r²SCAN on r²SCAN+rVV10 geometries predicts that a substrate-free Hf0.5Zr0.5O2 film 8 cation layers thick, cut parallel to the (100) plane of the tetragonal P42/nmc crystal (indexed using lattice parameters 3.6, 3.6 and 5.2 Å, alternating planes of hafnium and zirconium, uptake of 2 H2O per 37 Å² cell on each face) (remark: not checked against measurements) has an energy relative to the bulk monoclinic (P21/c) phase and free H2O at 0 K of 151.7 meV per cation and an energy of the crystal that it was cut from relative to the bulk monoclinic (P21/c) phase of 113.7 meV per cation.

HSE06 gives La on Zr's site in monoclinic ZrO2 (P21/c) (charge +1, spin 1, about C1 symmetry, nucleus: Zr with 7 O at 2.03 to 2.45 Å, 2.06 Å from the atom with the most spin) (remark: a lower, rearranged state exists; the isotropic part is numerically unsure by about 3 MHz; the isotropic part lacks core polarization) an isotropic ⁹¹Zr hyperfine coupling a of 7.26 MHz.

LAK on r²SCAN geometries gives an O atom (bonded to 2 In and 1 Ga at 1.84 to 2.38 Å) in amorphous ternary oxide containing indium and gallium in a mole ratio of 3 to 1 (pristine structure from quench run 1) (remark: such values missed their lab check; a learned potential made the glass) a quadrupole coupling C_Q of ¹⁷O of 4.85 MHz.

r2SCAN gives an O atom (bonded to 1 In, 2 Ga and 2 Zn; 3.16 Å from the defect) at interstitial H (charge -1; as a hydroxyl; nearest metals Ga at 2.6 Å, Zn at 2.6 Å, Zn at 2.8 Å, In at 2.9 Å and In at 3.1 Å) in amorphous form of InGaZnO4 (remark: not checked against measurements; a learned potential made the glass; metals trap two of the electrons, and in HSE06 such forms are almost never as stable as charge +1; without the cell's charged background, about 0.2 eV higher per unit of positive charge; with the core hole its sign may differ) an initial-state O 1s binding-energy shift (relative to its element's mean in the defect-free film) of -0.12 eV and an initial-state O 1s binding-energy shift (relative to the same atom without the defect) of -0.03 eV.

HSE06 ΔSCF on r²SCAN+rVV10 geometries gives a surface Hf atom (bonded to 6 O, and to O of the adsorbate; 1.6 Å below the adsorbate-free surface's top heavy atom; one of 2 alike) beside the adsorbed product of the step O-MoO2Cl* + H2O → O-MoO2(OH)* + HCl (earlier: MoO2Cl2 binds at O-H and loses Cl as HCl) on hydroxylated monoclinic HfO2(-111), with 2.3 terminal OH and 2.3 bridging OH per nm² (coverage 0.76 per nm²) (remark: its lab check passed, but had no case like this; the product may have lower forms; less sure for a transition metal in a compound) a core-level Hf 4f7/2 binding-energy shift (relative to the substrate's own line) of 0.16 eV.

r²SCAN+rVV10 gives Sr in place of Hf at the 180° domain wall on (010) in polar orthorhombic (Pca21) Hf0.5Zr0.5O2 (with the tetragonal pattern reversed and the polar layers in register, which is locally Pbca, cations ordered in planes that alternate along c, charge -2, defect at (0, 0, 0) of the non-polar parent's cell, one defect per 53 Å² of wall, wall moving with oxygen crossing the cation plane) (remark: not checked against measurements) a barrier for the same area of wall without the defect of 0.743 eV.

optB88-vdW//rev-vdW-DF2 predicts that atomic H adsorbed on Si-terminated tetragonal MoSi2(112) precovered with 16.9 Si per nm² (1.24 nm² cell) (remark: the same calculation in rev-vdW-DF2 missed its lab check on clean surfaces; the surface itself rearranges; the layer rearranges into a lower form than its reference; the layer has a lower arrangement that the search missed) has a formation energy (against H2(g)) of -0.73 eV and a change in adsorption energy from the clean surface (positive if weaker) of -0.20 eV.

PBE0-D3(BJ)//ωB97X-D3(BJ) predicts that the dipolar dissociation (DD) channel e⁻ + TeO2Cl → Cl⁻ + [TeO2]⁺ + e⁻ (gas phase) (remark: not checked against measurements) has a thermochemical threshold energy at 0 K of 8.54 eV.

scalar-relativistic r²SCAN gives an isolated pair of neutral C and Br atoms (lowest electronic state found, spin-unrestricted) an expectation value of S² (0.9 Å apart) of 0.75, an expectation value of S² (1 Å apart) of 0.75, an expectation value of S² (1.1 Å apart) of 0.76, an expectation value of S² (1.2 Å apart) of 0.76, an expectation value of S² (1.3 Å apart) of 0.76 and an expectation value of S² (1.4 Å apart) of 0.76.

binary-encounter-Bethe (BEB) theory on Hartree-Fock orbitals with an ωB97M-V threshold gives gaseous MeC≡CMe (name: 2-butyne) (remark: not checked against measurements) an electron-impact ionization rate coefficient (Maxwellian electrons, kT = 2 eV) of 3.4e-16 m³/s, an electron-impact ionization rate coefficient (Maxwellian electrons, kT = 3 eV) of 2.4e-15 m³/s, an electron-impact ionization rate coefficient (Maxwellian electrons, kT = 5 eV) of 1.4e-14 m³/s and an electron-impact ionization rate coefficient (Maxwellian electrons, kT = 10 eV) of 6.9e-14 m³/s.

r²SCAN+rVV10 predicts that a free-standing (11-20) film of 3 cation layers cut from hexagonal (P-3m1) La2O3 (clean slab, indexed to a 3.9 × 3.9 × 6.1 Å bulk cell) (remark: not checked against measurements) has a mean bond length of O bound to 3 cations (at the surface) of 2.39 Å and a mean Bader charge of O bound to 3 cations (at the surface) of -1.37 e.

r²SCAN-D4/SMD//B3LYP-D4 predicts that Ge-H bond oxidation by H2O2 in water (SiGe cluster model Ge(SiH3)F2-H) (extra explicit H2O: 3, etchant: 1 mol/L, reaction type: multistep oxidation) (remark: this method missed its lab check; the change with temperature is unreliable; ωB97M-V's barriers for Ge and SiGe are far above those from measured etch rates) has a log10 of the Eyring rate per bond in s⁻¹ (80 °C, 1 mol/L of etchant) of -0.8.

RPBE-D3//r²SCAN+rVV10 predicts that atomic H adsorbed on amorphous SiO2 with 2.1 OSiMe3 and 2.1 OH per nm² (surface coverage 0.69 /nm²) (remark: not checked against measurements; one small patch, and a learned potential made the glass; the surface is metastable, as it has a lower form; at best metastable, as a reacted form is lower in r2SCAN+rVV10) has an adsorption energy (negative if bound) of -0.05 eV and an adsorption energy (against half a free H2 molecule) of 2.23 eV.

r²SCAN+rVV10 predicts that one Ne atom in amorphous Si2N2O network (most stable site in a single supercell, center 2.74 Å from the nearest unperturbed host atom, shortest guest–host distance d(Ne–O) = 2.76 Å, static) (remark: a learned potential made the glass) has a Bader charge of Ne of -0.02 e, a largest displacement of an atom of the glass of 0.02 Å and a strain energy of the glass of 0.00 eV.

harmonic transition-state theory on RPBE//rev-vdW-DF2 predicts that NH3(ad) → NH2(ad) + H(ad) on EtCp/Ru(0001) (EtCp precoverage 1.3 × 10¹⁴ cm⁻²) (periodic surface cell of 1.59 square nanometres) has a log10 of the forward rate constant in s⁻¹ (200 °C) of -0.3, a log10 of the forward rate constant in s⁻¹ (300 °C) of 2.0, a log10 of the forward rate constant in s⁻¹ (400 °C) of 3.7 and a log10 of the backward rate constant in s⁻¹ (300 °C, per site at unit coverages) of 1.1.

optB88-vdW//rev-vdW-DF2 gives the reaction Al(C2H5)2(dmap)* → Al(C2H5)(dmap)* + C2H5* on Al/Ni-terminated NiAl(110) (dmap: 1-dimethylamino-2-propoxide) (remark: this method puts whole depositions too far uphill) a reaction energy (each species adsorbed separately) of 0.01 eV.